{"formula": "rhombohedral Sr₂CuAl", "sg": "R3m", "xc": "r2SCAN+rVV10", "G [GPa]": 7.8, "Young's modulus (Y) [GPa]": 20.8, "Poisson ratio": 0.34, "mass density [g cm⁻³]": 3.27, "bulk modulus [GPa]": 20.6, "universal anisotropic index": 1.2}